Simulation summary

According to TASK, S substituting for O near the interface of amorphous Al2O3 on single-layer MoS2 (z = 3.6 Å into a-Al2O3 (z = 0 at interface 1), bonding neighbors: 3 Al) (remark: one site in one model; shallow levels aren't counted; includes a wider rearrangement of the stack) has a thermodynamically stable charge state for a Fermi energy at the VBM of single-layer MoS2 of 2 e and a charge state with the lowest formation energy for EF at the CBM of ML MoS2 of 0.00 e.

At the hybrid DFT (HSE06) level, aluminum substituting for hafnium near the interface of amorphous HfO2 on amorphous Al2O3 (z = 2.2 Å into a-HfO2 (z = 0 at interface 2), bonding neighbors: 6 O) (remark: one site in one model; this method missed its lab check) shows an isotropic HFCC (17O) of the atom with the largest spin population, charge state 0 of -51.2 MHz.

At the DFT-PBEsol level, Mg substituting for Si at the coincidence interface of Si-terminated CoSi2(111) with Ta-terminated WC-type TaN(0001) (one solute atom per 0.86 nm², matched at 7:12 surface cells, rotated by 10.9°, TaN strained by -2.2% and -2.2%) (remark: the same calculation in r2SCAN missed its lab check; an idealized interface, with no sites tried inside the TaN; the conductor would break within itself first) shows a change in Griffith work of interfacial separation per solute atom (Rice-Wang, negative if embrittling), solute on the CoSi2 fracture surface of -0.20 eV.

At the DFT (r2SCAN) level, NbSi2 (No. 180) (C40, [0001](11-20) shear, all other σij = 0) (remark: this method missed its lab check; in r2SCAN an instability sets in before the peak) shows a theoretical shear strength at the first true-stress peak of 24.0 GPa and a normalized ideal shear strength τ_max/G of 0.165.

According to HSE06 on r2SCAN geometries, an H atom (neighbours In at 1.77 Å (which has 4 O), In at 2.26 Å (5 O); nearest O at 2.76 and 2.83 Å) at an O vacancy holding two H (charge +2; as one H on metal and a hydroxyl; the missing O was bonded to 4 In; nearest metals In at 2.1 Å, In at 2.3 Å, In at 2.3 Å, In at 2.7 Å and Zn at 3.7 Å) in amorphous ternary oxide containing indium and zinc in a mole ratio of 2 to 1 (remark: such values missed their lab check, which had only other elements; a learned potential made the glass) has a ²H quadrupole coupling C_Q (eQV_zz/h) of 0.064 MHz and an electric field gradient asymmetry parameter of 0.10.

According to HSE06 (partly with r2SCAN force constants) + T-matrix and Boltzmann transport, the Mn_Zn defect in ZnInGaO4 (No. 160) (ordered cell, q = +3, 2 unpaired spins, no phonon-electron scattering, n_def = 1e20 cm⁻³, isotropic average) (remark: the same calculation in r2SCAN missed its lab check on dopants that give free carriers; the defect's scattering is probably a little low; leaves out scattering by the defect's spin or reorientation; the real, disordered material conducts heat much less well) has a lattice thermal conductivity (T = 300 K, boundary mean free path Λb = 20 nm) of 4.40 W m⁻¹ K⁻¹, a lattice thermal conductivity (T = 300 K, boundary mean free path Λb = 100 nm) of 6.76 W m⁻¹ K⁻¹ and a lattice thermal conductivity (T = 300 K, boundary mean free path Λb = 1000 nm) of 10.6 W m⁻¹ K⁻¹.

At the DFT (r2SCAN) level, an ordered alloy with Ir on 1 of 8 Ti sites in TiN (No. 225) (neutral Ti7IrN8 cell of symmetry Fm-3m, in tension along [100], other stresses relaxed) shows an elastic strain energy per atom under a tensile strain of 12.5% of 60.0 meV/atom, an elastic strain energy per atom under a tensile strain of 15% of 86.3 meV/atom, an elastic strain energy per atom under a tensile strain of 17.5% of 116.7 meV/atom, an elastic strain energy per atom under a tensile strain of 20% of 149.9 meV/atom, an elastic strain energy per atom under a tensile strain of 22.5% of 184.4 meV/atom and an elastic strain energy per atom under a tensile strain of 25% of 219.0 meV/atom.

At the r2SCAN+rVV10 level, one He atom in amorphous SiOₓ with x = 1.75 (modelled as Si40O70) (at one cell's lowest site, centred 3.16 Å from the nearest atom of the undisturbed glass, closest contact He to O 3.15 Å, at rest) (remark: the glass is a bond-switching model) shows a highest harmonic frequency of the guest (host atoms fixed) of 80 1/cm and a 2nd highest harmonic vibrational wavenumber of the guest in the rigid glass of 60 1/cm.

At the HSE06 (relaxed in HSE06) + transition-state theory with r2SCAN prefactors level, hydrogen interstitial defect in amorphous In-Hf-Zn oxide of metal composition In:Hf:Zn = 3:1:2 (145-atom supercell, sample 1) (remark: a learned potential made the glass; the activation energy is too high, to judge by measurements on In-Ga-Zn oxides) shows an activation energy of the defect diffusion coefficient, charge +1, 100–400 °C of 1.13 eV and a log10 D0 (cm²/s), q = +1, 100–400 °C of -2.0.

According to r2SCAN+rVV10, the reaction O-H* + GaCl3 → O-GaCl2* + HCl (first ligand exchange) on hydroxylated α-cristobalite SiO2(101) (single silanols, 4.9 OH/nm²) (1.63 nm² supercell) (remark: this method missed its lab check on barriers) has an intrinsic activation energy (adsorbed state to transition state) of 0.77 eV, an ETS relative to the separated reactants of -0.54 eV and a reverse barrier from the adsorbed products of 0.39 eV.

At the hybrid DFT (HSE06) level, a single oxygen vacancy near the interface between (100)-oriented orthorhombic HfO2 and the amorphous SiO2 beneath it (a-SiO2 side, 0.6 Å from interface 1, local coordination 1 Hf + 1 Si) (remark: one site in one model; the carrier is trapped on other atoms nearby) shows a total spin moment in charge state -2 of 0.00 μ_B and a minimum cross-vacancy Si-Hf distance, q = -2 of 4.78 Å.

According to DFT (r2SCAN), the K_In defect in c-In2O3 (Wyckoff 8a site, 6-fold coordinated by O, mean neighbour distance 2.18 Å) (remark: the spin is unsure) has an unpaired electron number in the q = +2 state of 0.0 and an unpaired electron number in the q = +1 state of 1.

According to LAK on r2SCAN geometries, an In atom (bonded to 5 O at 2.06 to 2.22 Å) in amorphous ternary oxide containing indium and gallium in a mole ratio of 2 to 1 (defect-free, melt-quenched sample 6) (remark: such values missed their lab check, which had only other elements; a learned potential made the glass; the sign means little, as η is near 1) has a C_Q(¹¹⁵In) of -175 MHz.

According to rev-vdW-DF2, adsorbed Si2Cl6 on the silicon-terminated (10-12) surface of TaSi2 already bearing 2.6 N(CH3)2 per square nanometer (surface cell area 1.53 nm²) (remark: this method missed its lab check on clean surfaces) has a ΔE_ads (negative for stable adsorption) of -0.69 eV and a coverage-induced change in adsorption energy from the clean surface (positive if weaker) of -0.17 eV.

At the RPBE//rev-vdW-DF2 level, the formation of NO* and N* from N2O* on the Ir(111) slab with EtCp preadsorbed at a surface density of 1.9 nm⁻² (surface cell area 1.61 nm²) (remark: the layer rearranges into a lower form than its reference) shows an Ea,rev (from separately adsorbed products) of 1.54 eV.

According to DD-r2SCAN, the (V_Ga–Mg_Ga) defect complex in GaN (spin magnetic moments of 3 and 2 μB in charge states -1 and -2, respectively) (remark: the spin is unsure; the pair isn't bound at some charges; such barriers missed their lab check, and real ones can be far lower) has a Marcus activation energy for electron capture by the defect in charge state -1 of 0.60 eV.

According to HISS, Si-site Al complexed with H in the vicinity of the interface between SiO2 and basal-plane 4H-SiC (5.9 Å from the SiO2/4H-SiC(0001) Si-face interface (interface 1), on the 4H-SiC side) (remark: one site in one model; not checked against measurements) has a ΔEr for passivation at EF = (Ec + Ev)/2 of 4H-SiC (atoms exchanged with H2 molecules, negative = exothermic) of 1.04 eV.

According to rev-vdW-DF2, TiBr4* + SiCl3* → TiBr3* + SiBrCl3* on Si-terminated TiSi(210), indexed in the b < c < a setting (remark: this method missed its lab check; only an estimate, as no saddle converged; the top lies below the separated reactants or products) has an Ea relative to separately adsorbed reactants of 1.34 eV.

At the r2SCAN with a full core hole level, an O atom (neighbours Ga at 1.89 Å (which has 5 O), In at 2.06 Å (5 O), In at 2.13 Å (5 O)) in amorphous ternary oxide containing indium and gallium in a mole ratio of 1 to 2 (non-defective cell, melt-quench realization 5, spectrum broadened by 1 eV, photon energies calibrated using the experimental ZnO peak) (remark: such values missed their lab check; a learned potential made the glass) shows an O K-edge onset energy (σ = 0.25 Mb) of 531.96 eV, a center of gravity of the O K-edge absorption from 528 to 548 eV of 538.37 eV, a photon energy of the 1st of 3 absorption maxima at the oxygen K edge of 534.6 eV, an O K-edge absorption peak energy (2nd of 3 peaks) of 536.0 eV and a hν at O K-edge XAS peak 3 of 3 of 538.9 eV.

At the r2SCAN ΔSCF on r2SCAN+rVV10 geometries level, a Mo atom (bonded to 2 O and 2 Cl, and to O and F of the surface) of intact adsorbed MoO2Cl2 on fluorinated wurtzite ZnO(10-10) (F coverage 11.9 nm⁻²) (θ = 0.75 nm⁻²) (remark: not checked against measurements; the surface is metastable, as it has a lower form; partly dissociated, with a bond stretched by over 18%; at best metastable, as a reacted form is lower; a bond of the surface opens; functionals disagree widely; less sure for a transition metal in a compound) shows a Mo 3d5/2 initial-state CLS (vs. Mo bonded to 2 O and 2 Cl in gas-phase MoO2Cl2) of 1.48 eV.

According to r2SCAN+rVV10, rutile TiO2 with 1 Al for Ti and 1 interstitial H in 8 formula units (lowest arrangement found, (101) film clamped to the lattice of RuO2, space group P1, the ideal rutile cell's axes) (remark: not checked against measurements; for one orientation of the dopants; the film keeps a shear from its dopants' order) has a cell length a of 4.658 Å, a lattice parameter b of 4.410 Å and a lattice parameter c of 2.951 Å.

At the PW6B95-D3(BJ)//ωB97X-D3(BJ) level, the gas-phase protolysis BI(CH3)2 + HI → BI2CH3 + CH4 shows a ΔH_rxn at 298 K of -53.5 kJ/mol.

According to hybrid DFT (HSE06), the (Lu_Hf–F_O) defect complex in monoclinic HfO2 (charge -1, spin 1/2, on the O site with 3 Hf at a mean 2.08 Å, about C1 symmetry, nucleus: Hf with 7 O at 2.07 to 2.25 Å, 3.2 Å from the atom with the most spin) (remark: hardly checked against measurements for such a metal; the orbital term is left out, and may be large; the isotropic part lacks core polarization) has an A_iso(¹⁷⁷Hf) of -18.8 MHz and a ¹⁷⁷Hf anisotropic hyperfine parameter b (A∥ = a + 2b) of 5.97 MHz.

At the RPBE//r2SCAN+rVV10 level, the reaction 1/2 F2(g) → F(surface) on initially bare 4H-SiC(11-20), after adsorbing 22.4 F per nm² (1.07 nm² cell) (remark: r2SCAN+rVV10 missed its lab check on metals; a rebuilt layer, which a real surface needn't reach) shows a cumulative average reaction energy up to this coverage, starting from zero of -3.69 eV and an interval-averaged reaction energy (coverage from 18.7/nm² to the current coverage) of -3.50 eV.